DFT results

Within DFT-r2SCAN, Sc6MgPt5 (Immm) is found to have a magnesium electric field gradient (V$_{zz}$) of -0.46 ×10²¹ V/m², a η$_{Q}$(Mg) of 0.43, a magnitude of e²qQ/h at the Mg site of 2.23 MHz and a frequency of the uppermost Mg NQR line of 0.648 MHz.

Within r2SCAN+U, Cu2NiGeO4 (P2/m) is found to have a formation energy of -1.26 eV atom⁻¹.

ZnPd$_{5}$Mn$_{2}$ (Pbam) was studied in DFT-r2SCAN, where its shortest Pd–Zn distance equals 2.58 Å and its shortest Mn–Pd distance equals 2.67 Å.

Within DFT-r2SCAN, In$_{3}$MgBa$_{2}$ (Fmmm) is found to have an unscreened plasma energy of the conduction electrons of 2.10 eV, a lowest bare plasma energy over all polarisations of 1.82 eV, a lowest plasmon excitation energy of 9.81 eV, a −Re(ε)/Im(ε) at a wavelength of 633 nm of 0.35, a solar-weighted absorptance of an optically thick sample of 44 % and a light transmittance τ$_{v}$ of a 10 nm layer of 36 %.

ScY$_{3}$C$_{2}$Se$_{2}$ (P3m1) was studied in DFT-r2SCAN, where its electron effective mass in the ab plane equals 0.23 m0 and its electron mass parallel to the c-axis equals 0.79 m0.

Within DFT-r2SCAN, La5TaN6 (C2/m) is found to have a shear modulus μ of 76.0 GPa, a Young's modulus (Y) of 194 GPa, a Poisson's ratio ν of 0.28, a mass per unit volume of 8.05 g/cc, a hydrostatic bulk modulus of 147 GPa and an A$_{U}$ of 0.06.

Within DFT-r2SCAN, ZnAgBa (P6$_{3}$/mmc) is found to have a cell volume per atom of 28.9 Å³ per atom.

Within DFT-HSE06, Ta$_{2}$BaTl$_{2}$O$_{7}$ (I4/mmm) is found to have a calculated direct band gap of 3.60 eV, a calculated E$_{g}$ (with SOC) of 2.98 eV and a calculated direct band gap with SOC of 3.57 eV.

Within DFT-r2SCAN, IrMoTa$_{2}$ (P4/mmm) is found to have an ω$_{p}$ of 5.27 eV, an RMS Fermi velocity of 5.79 ×10⁵ m/s, a product of resistivity and mean free path of 10.7 ×10⁻¹⁶ Ω m², a minimum plasma frequency of 4.94 eV, a highest plasma frequency ω$_{p}$ in any direction of 5.86 eV and a ρ × λ (best axis) of 8.47 ×10⁻¹⁶ Ω m².

Within r2SCAN+U+rVV10 shifted to the HSE06 gap, MnCaKBr$_{5}$ (C2/c) is found to have a n(589 nm) nearly ⊥ bc of 1.75, a b-axis refractive index at 589 nm of 1.76 and a n at 589 nm along the indicatrix axis 6° from the crystallographic c axis of 1.77.

HfCuTlTe$_{2}$Se (Cmcm) was studied in r2SCAN+rVV10, where its average Bader volume of Tl equals 28.4 Å3, its average Bader volume of Cu equals 14.2 Å3, its average Bader volume of Hf equals 14.4 Å3, its average Bader volume of Te equals 35.8 Å3 and its average Bader volume of Se equals 26.9 Å3.

Within DFT-r2SCAN, Ru$_{5}$TiZr$_{2}$B$_{2}$ (P4/mbm) is found to have a ρλ along the worst axis of 17.5 ×10⁻¹⁶ Ω m².

PrSbO$_{4}$ (P2$_{1}$/c) was studied in r2SCAN shifted to the HSE06 gap (remark: 4f levels left out), where its E$_{onset}$ (direct absorption, α = 1/μm) equals 5.27 eV, its calculated offset of the absorption onset above the band gap equals 0.30 eV, its E$_{onset}$ (direct absorption, α = 10/μm) equals 5.94 eV, its direct contribution to the absorption coefficient at 589 nm equals 0.00 per μm and its photovoltaic efficiency limit of a 0.5 μm film from direct optical transitions equals 0.0 %.

BaY5Ag6 (Cmmm) was studied in DFT-r2SCAN, where its ε″ (interband, 3 eV) equals 6.5 and its ε″ (interband, 5 eV) equals 4.6.

Al$_{8}$V$_{4}$Sc (I4/mmm) was studied in DFT-r2SCAN, where its shortest V–Al distance equals 2.62 Å and its shortest Sc–Al distance equals 2.91 Å.

PtSc$_{2}$Si (Amm2) was studied in DFT-r2SCAN, where its 400–700 nm absorption cross section per volume of a sphere in water in the small-particle limit equals 18 μm²/μm³ and its 700–1350 nm absorption cross section per volume of a sphere in water in the small-particle limit equals 5.0 μm²/μm³.